Calculated properties

We ran DFT (PBEsol) on Ni2In-type FeMnGe and found that its mean atomic volume is 11.7 Å³/atom.